DFT results

| compound | symmetry | theory | result |
|---|---|---|---|
| La4AgAl | P21/m, #11 | r2SCAN meta-GGA | bulk modulus K 39 GPa |
| Hf6FeSb2 | P-62m, #189 | r2SCAN meta-GGA | volume scaling exponent of the magnetic moment 2.60; bulk modulus 126 GPa |
| PtAg2Au6 | C2/m, #12 | r2SCAN meta-GGA | average volume of platinum atoms by Bader partitioning 17.4 Å^3; average volume of silver atoms by Bader partitioning 15.4 Å^3; average volume of gold atoms by Bader partitioning 17.7 Å^3 |
| C4H6N2OS | P212121, #19 | r2SCAN+rVV10 shifted to the HSE06 gap | photon energy hν at the 1 per micron onset of direct absorption 4.95 eV; computed onset–gap separation (E_onset − E_gap) 0.01 eV; photon energy hν at the 10 per micron onset of direct absorption 5.05 eV; direct contribution to the absorption coefficient at 589 nm 0.00 per μm; theoretical maximum power conversion efficiency of a 0.5 μm thick solar cell from direct absorption 0.0 % |
| CaNi3B2 | P6422, #181 | r2SCAN meta-GGA | ρλ figure of merit along the worst transport axis 56.1 ×10⁻¹⁶ Ω m² |
| C10H12S4 | P-1, #2 | r2SCAN+rVV10 | hole effective mass at 20° from the normal to the bc plane 1.0 m_e; m*h (20° off [1−10]) 1.5 m_e; mh* (7° from c) 7.9 m_e |
| Sc3RuPt2 | P4/mmm, #123 | r2SCAN meta-GGA | N(EF) with SOC 0.34 per eV per atom; E_coh with spin-orbit coupling 5.85 eV per atom |
| Pb2EuSbO6 | R-3, #148 | r2SCAN meta-GGA | effective DOS Nv (T = 300 K) 5.6e+20 per cm³; E(VB) − E(VB−1) in the spin channel of the valence-band maximum 0.02 eV; E_VBM − E_VBM(opposite spin) 0.05 eV |
| Ag5InTe6 | C2/m, #12 | r2SCAN+rVV10 | ρλ figure of merit along the worst transport axis 26.8 ×10⁻¹⁶ Ω m² |
| CaAu11Ge | C2/m | r2SCAN meta-GGA | imaginary part of the interband dielectric function at 0.5 eV 107; imaginary part of the interband dielectric function at 0.75 eV 63; imaginary part of the interband dielectric function at 1 eV 41; imaginary part of the interband dielectric function at 1.25 eV 32; imaginary part of the interband dielectric function at 1.5 eV 20; imaginary part of the interband dielectric function at 2 eV 13 |
| Ba2Mg3Ag2 | C2/m, #12 | r2SCAN meta-GGA | volume scaling exponent of the magnetic moment 0.78; bulk modulus 27.9 GPa |
| Ba3Ti2O6 | I4/mmm | r2SCAN+U | CIELAB lightness L* 45; color coordinate a* -1; CIELAB b* 1; chroma (C*ab) 1 |
| UPuNiPt | F-43m, #216 | r2SCAN meta-GGA | intraband plasma frequency 2.05 eV; RMS Fermi velocity 1.84 ×10⁵ m/s; ρλ 23.2 ×10⁻¹⁶ Ω m² |
| BaTi3Bi4 | Fmmm, #69 | r2SCAN+rVV10 | partial DOS of Ba 5d states at EF per eV and Ba atom 0.10; partial DOS of Ti 3d states at EF per eV and Ti atom 0.66; partial DOS of Bi 6s states at EF per eV and Bi atom 0.004; partial DOS of Bi 6p states at EF per eV and Bi atom 0.12 |
| Sc2Ru5SiB2 | P4/mbm | r2SCAN meta-GGA | density of electronic states at εF 0.75 per eV per atom |
| RbKHg2Br6 | R3, #146 | r2SCAN+rVV10 | electron effective mass in the ab plane 0.38 m_e; electron effective mass along [001] 0.29 m_e |